[PBEsol] Ca2PdPtAu2Al4 in Amm2: calculated energy gap = 0.00 eV